First-principles data

crystal	space group	system	method	remark	result
cubic Laves phase Cr2Ta	-	-	PBEsol+DMFT	-	largest screened d-shell local moment in the paramagnetic phase 0.208 Bohr magnetons; maximum instantaneous local moment of a d shell 1.969 Bohr magnetons; effective mass enhancement 1.214
ZnFeZr2	#123	-	PBEsol+DMFT	-	largest screened d-shell local moment in the paramagnetic phase 0.712 Bohr magnetons; maximum instantaneous local moment of a d shell 1.839 Bohr magnetons; effective mass enhancement 1.783
CrTi2HfC4	Cm	-	PBEsol+DMFT	-	largest screened d-shell local moment in the paramagnetic phase 0.966 Bohr magnetons; maximum instantaneous local moment of a d shell 2.097 Bohr magnetons; effective mass enhancement 1.839
VCrW6	Pmmn	2 + 2 superlattice	PBEsol+DMFT	-	largest screened d-shell local moment in the paramagnetic phase 0.144 Bohr magnetons; maximum instantaneous local moment of a d shell 1.875 Bohr magnetons; effective mass enhancement 1.090
Al2IrCo	#123	SL with (m, n) = (1, 1)	PBEsol+DMFT	-	largest screened d-shell local moment in the paramagnetic phase 0.217 Bohr magnetons; maximum instantaneous local moment of a d shell 1.335 Bohr magnetons; effective mass enhancement 1.443
ZnNi4Ta	#216	-	PBEsol+DMFT	-	largest screened d-shell local moment in the paramagnetic phase 0.073 Bohr magnetons; maximum instantaneous local moment of a d shell 1.016 Bohr magnetons; effective mass enhancement 1.344
In2Ti2N	#166	-	PBEsol+DMFT	-	largest screened d-shell local moment in the paramagnetic phase 0.133 Bohr magnetons; maximum instantaneous local moment of a d shell 1.569 Bohr magnetons; effective mass enhancement 1.179
NbGeO4	#65	SL with (m, n) = (1, 1)	PBEsol+DMFT	-	largest screened d-shell local moment in the paramagnetic phase 0.174 Bohr magnetons; maximum instantaneous local moment of a d shell 1.437 Bohr magnetons; effective mass enhancement 1.174
CdCuNiY	#160	-	PBEsol+DMFT	-	largest screened d-shell local moment in the paramagnetic phase 0.072 Bohr magnetons; maximum instantaneous local moment of a d shell 0.953 Bohr magnetons; effective mass enhancement 1.145
GaMn2Zr2GeC2	#187	SL with (m, n) = (1, 1)	PBEsol+DMFT	-	largest screened d-shell local moment in the paramagnetic phase 0.968 Bohr magnetons; maximum instantaneous local moment of a d shell 2.116 Bohr magnetons; effective mass enhancement 2.134
LaCoIn2Bi	P4/mmm	-	PBEsol+DMFT	-	largest screened d-shell local moment in the paramagnetic phase 0.168 Bohr magnetons; maximum instantaneous local moment of a d shell 1.333 Bohr magnetons; effective mass enhancement 1.143
Co2GaGe	Fm-3m	-	PBEsol+DMFT	-	largest screened d-shell local moment in the paramagnetic phase 0.346 Bohr magnetons; maximum instantaneous local moment of a d shell 1.374 Bohr magnetons; effective mass enhancement 1.649
CuSr2O3	#71	-	PBEsol+DMFT	-	largest screened d-shell local moment in the paramagnetic phase 0.136 Bohr magnetons; maximum instantaneous local moment of a d shell 0.760 Bohr magnetons; effective mass enhancement 1.601
paramontroseite VO2	Pnma	-	PBEsol+DMFT	-	largest screened d-shell local moment in the paramagnetic phase 0.709 Bohr magnetons; maximum instantaneous local moment of a d shell 1.587 Bohr magnetons; effective mass enhancement 2.121
TaNbRu2Co2Al2	P-4m2	1 + 1 superlattice	PBEsol+DMFT	-	largest screened d-shell local moment in the paramagnetic phase 0.595 Bohr magnetons; maximum instantaneous local moment of a d shell 1.683 Bohr magnetons; effective mass enhancement 1.786
Cu2AuGaSe2S2	P-42m	2 + 2 superlattice	PBEsol+DMFT	-	largest screened d-shell local moment in the paramagnetic phase 0.015 Bohr magnetons; maximum instantaneous local moment of a d shell 0.392 Bohr magnetons; effective mass enhancement 1.005
WCr2	Fd-3m	-	PBEsol+DMFT	-	largest screened d-shell local moment in the paramagnetic phase 0.268 Bohr magnetons; maximum instantaneous local moment of a d shell 1.939 Bohr magnetons; effective mass enhancement 1.176
TiAuGeSi	P4/nmm	-	PBEsol+DMFT	-	largest screened d-shell local moment in the paramagnetic phase 0.129 Bohr magnetons; maximum instantaneous local moment of a d shell 1.646 Bohr magnetons; effective mass enhancement 1.122
HgCuZn6Mn2Zr2	#160	SL with (m, n) = (2, 2)	PBEsol+DMFT	-	largest screened d-shell local moment in the paramagnetic phase 2.437 Bohr magnetons; maximum instantaneous local moment of a d shell 2.956 Bohr magnetons
Ru2MoTaSi2	#25	SL with (m, n) = (1, 1)	PBEsol+DMFT	-	largest screened d-shell local moment in the paramagnetic phase 0.055 Bohr magnetons; maximum instantaneous local moment of a d shell 1.779 Bohr magnetons; effective mass enhancement 1.082
WC-type RuC	-	-	PBEsol+DMFT	-	largest screened d-shell local moment in the paramagnetic phase 0.122 Bohr magnetons; maximum instantaneous local moment of a d shell 1.622 Bohr magnetons; effective mass enhancement 1.179
MoWPt4	Pmmn	2 + 2 superlattice	PBEsol+DMFT	-	largest screened d-shell local moment in the paramagnetic phase 0.140 Bohr magnetons; maximum instantaneous local moment of a d shell 1.790 Bohr magnetons; effective mass enhancement 1.047
β-W-type InNb3	-	-	PBEsol+DMFT	-	largest screened d-shell local moment in the paramagnetic phase 0.220 Bohr magnetons; maximum instantaneous local moment of a d shell 1.755 Bohr magnetons; effective mass enhancement 1.152
PdTa2	#140	-	PBEsol+DMFT	-	largest screened d-shell local moment in the paramagnetic phase 0.013 Bohr magnetons; maximum instantaneous local moment of a d shell 0.891 Bohr magnetons; effective mass enhancement 1.005
ordered Mg2Zn1.5Cd1.5Co	#166	SL with (m, n) = (1, 1)	PBEsol+DMFT	-	largest screened d-shell local moment in the paramagnetic phase 0.357 Bohr magnetons; maximum instantaneous local moment of a d shell 1.370 Bohr magnetons; effective mass enhancement 1.473
ordered MnRhCoAl0.5Ga0.5	#115	SL with (m, n) = (2, 2)	PBEsol+DMFT	-	largest screened d-shell local moment in the paramagnetic phase 3.588 Bohr magnetons; maximum instantaneous local moment of a d shell 3.749 Bohr magnetons
CsTlPdSe2	Imm2	-	PBEsol+DMFT	-	largest screened d-shell local moment in the paramagnetic phase 0.015 Bohr magnetons; maximum instantaneous local moment of a d shell 0.799 Bohr magnetons
Ga3PtCo2	#123	-	PBEsol+DMFT	-	largest screened d-shell local moment in the paramagnetic phase 0.107 Bohr magnetons; maximum instantaneous local moment of a d shell 1.361 Bohr magnetons; effective mass enhancement 1.286
WNbC2	#25	SL with (m, n) = (1, 1)	PBEsol+DMFT	-	largest screened d-shell local moment in the paramagnetic phase 0.057 Bohr magnetons; maximum instantaneous local moment of a d shell 1.655 Bohr magnetons; effective mass enhancement 1.034
Ta2MoWN2	P4mm	1 + 1 superlattice	PBEsol+DMFT	-	largest screened d-shell local moment in the paramagnetic phase 0.059 Bohr magnetons; maximum instantaneous local moment of a d shell 1.690 Bohr magnetons; effective mass enhancement 1.022
HfNbCSe	P-6m2	-	PBEsol+DMFT	-	largest screened d-shell local moment in the paramagnetic phase 0.056 Bohr magnetons; maximum instantaneous local moment of a d shell 1.687 Bohr magnetons; effective mass enhancement 1.064
CuIr4Fe3	#123	-	PBEsol+DMFT	not the ground state	largest screened d-shell local moment in the paramagnetic phase 2.217 Bohr magnetons; maximum instantaneous local moment of a d shell 2.552 Bohr magnetons